GeSc2Sn5 (space group Amm2) by r2SCAN -> average distance between Sn and its 12 nearest neighbours 3.346 angstrom
O5TiW (space group Cm), (010) surface, 3.8 Å film by HSE06 -> nearest-neighbor distance averaged over all atoms 1.757 angstrom, geometric slab thickness excluding atomic radii 3.070 angstrom, separation of the closest pair of atoms 1.687 angstrom
Cl4Cu2KTl (space group I222), (010) surface, 18.4 Å film by HSE06 -> theoretical lowest direct bandgap 4.078 eV
AlMg2Pd4Y (space group R-3m), (10-10) surface, 5.2 Å film by PET-OMAD-S (machine-learned potential) -> surface energy per unit area 1.3 J/m^2
AsGa4P2Sb (space group P2221), Te-for-As substitution, 1 in 4 by r²SCAN+D3(BJ) (remark: doubtful) -> ΔE_sub 1.2 eV
C3Hf2Ta2 (space group P-1), neutral Hf self-interstitial, 35-atom cell, from the pure elements by PBEsol (remark: doubtful: it relaxed to a cell whose proportions differ from the given one's by over 8%) -> formation enthalpy 7.9 eV
GeTiZr (space group P-62m), (10-10) surface, 12.2 Å film by r2SCAN -> surface energy per unit area 2.3 J/m^2
K2MgSnTe4 (space group I-42m) by PBEsol (remark: without LO-TO splitting) -> top zone-centre optical mode 248 1/cm